Task: estimate the GGA-PBEsol result for As3Cd2CsMg2 (Pmmm) (remark: doubtful).
Answer: relative permittivity ε_r (electronic contribution, averaged over directions) 10.74 and direction-averaged n(0) 3.277

Q: What does GGA-PBEsol give for NO3Sc4 (Pm-3m)?
A: The min. optical phonon freq. at Γ (imag. as negative) is 222.7 cm-1.

Task: estimate the MS2 result for RbK2Tl3I6 (C2/m) (remark: doubtful: it includes the strain energy of another functional's geometry).
Answer: formation energy -1.16 eV per atom

Task: estimate the LDA result for Cl6MgTi (P-3) (remark: doubtful: it includes the strain energy of another functional's geometry).
Answer: formation energy -1.84 eV per atom